Calculated properties

compound & symmetry & functional & maximum spin magnetic moment on a single atom [μ_B] \\
\hline
HfZrMoO6 & Cm & MS0 & 1.759 \\